Calculated properties

A defect pair of H in an interstitial position and a B atom occupying a C lattice site in 4H-SiC in P63mc (4H polytype, charge -1, spin 1/2, on the quasi-cubic site of C, about Cs symmetry, nucleus: B with 1 H at 1.31 Å and 4 Si at 1.93 to 1.99 Å, part of the defect, 1.31 Å from the atom with the most spin) was studied in r²SCAN on HSE06 geometries (remark: this charge is never the stable one; rough, as it's sensitive to the k-mesh; in a test radical the isotropic part was over 25% off the all-electron value), where its isotropic ¹¹B hyperfine coupling a equals 19.9 MHz and its axial ¹¹B hyperfine coupling b (A∥ = a + 2b) equals 2.97 MHz.
Within PBEsol on HSE06 geometries, the B self-interstitial in zinc blende BN (charge 0, spin 1/2, about C2v symmetry, nucleus: B with 4 N at 1.43 to 1.60 Å, 1.43 Å from the atom with the most spin, mean of 2 alike) is found to have an isotropic ¹¹B hyperfine coupling a of -8.82 MHz, an axial ¹¹B hyperfine coupling b (A∥ = a + 2b) of 2.25 MHz, a quadrupole coupling eQVzz/h of ¹¹B of 0.68 MHz and a net spin on the atom (in its Voronoi cell) of 0.000 electrons.
Within PBEsol on HSE06 geometries, B on Si's site next to C on Si's site in β-Si3N4 in P63/m (charge +1, spin 1, about Cs symmetry, nucleus: B with 4 N at 1.55 to 1.61 Å, part of the defect, 1.61 Å from the atom with the most spin) is found to have an isotropic ¹¹B hyperfine coupling a of -11.4 MHz, an axial ¹¹B hyperfine coupling b (A∥ = a + 2b) of 2.32 MHz, a quadrupole coupling eQVzz/h of ¹¹B of 0.72 MHz and a net spin on the atom (in its Voronoi cell) of -0.011 electrons.
A defect pair of a B atom occupying a Si lattice site and an Al atom occupying a Si lattice site in α-quartz SiO2 in P3221 (charge -1, spin 1/2, about C1 symmetry, nucleus: B with 4 O at 1.43 to 1.53 Å, part of the defect, 1.53 Å from the atom with the most spin) was studied in HSE06 hybrid DFT (remark: HSE06, which gave the structure, may spread the hole too far; in a test radical the isotropic part was over 25% off the all-electron value), where its isotropic ¹¹B hyperfine coupling a equals -16.4 MHz and its axial ¹¹B hyperfine coupling b (A∥ = a + 2b) equals 3.24 MHz.
B on Si's site next to interstitial H in Si2N2O in Cmc21 (charge +1, spin 1/2, about C1 symmetry, nucleus: B with 1 O at 1.43 Å and 3 N at 1.52 to 1.70 Å, part of the defect, 1.64 Å from the atom with the most spin) was studied in PBEsol on HSE06 geometries, where its isotropic ¹¹B hyperfine coupling a equals -10.4 MHz, its axial ¹¹B hyperfine coupling b (A∥ = a + 2b) equals 1.07 MHz, its quadrupole coupling eQVzz/h of ¹¹B equals -0.97 MHz and its net spin on the atom (in its Voronoi cell) equals -0.007 electrons.
A B atom occupying a Si lattice site in zircon-type HfSiO4 (charge 0, spin 1/2, about Cs symmetry, nucleus: B with 4 O at 1.45 to 1.63 Å, part of the defect, 1.63 Å from the atom with the most spin) was studied in PBEsol on HSE06 geometries, where its isotropic ¹¹B hyperfine coupling a equals -13.0 MHz, its axial ¹¹B hyperfine coupling b (A∥ = a + 2b) equals 1.43 MHz, its quadrupole coupling eQVzz/h of ¹¹B equals 1.27 MHz and its net spin on the atom (in its Voronoi cell) equals -0.013 electrons.
Within DD-PBE0 on HSE06 geometries, a defect pair of Fe in an interstitial position and a substitutional B atom in Si (charge 0, spin 3/2, about C3v symmetry, nucleus: B with 4 Si at 2.07 to 2.13 Å and 1 Fe at 2.26 Å, part of the defect, 2.26 Å from the atom with the most spin) is found to have an isotropic ¹¹B hyperfine coupling a of -3.87 MHz, an axial ¹¹B hyperfine coupling b (A∥ = a + 2b) of 0.88 MHz, a quadrupole coupling eQVzz/h of ¹¹B of -0.35 MHz and a net spin on the atom (in its Voronoi cell) of 0.039 electrons.
Within HSE06 hybrid DFT, B in an interstitial position in monoclinic HfO2 (charge +2, spin 1/2, about C1 symmetry, nucleus: B with 3 O at 1.44 to 1.48 Å and 3 Hf at 2.60 to 2.71 Å, part of the defect and with the most spin) (remark: this charge is never the stable one; in a test radical the isotropic part was over 25% off the all-electron value) is found to have an isotropic ¹¹B hyperfine coupling a of 289 MHz and an axial ¹¹B hyperfine coupling b (A∥ = a + 2b) of 29.8 MHz.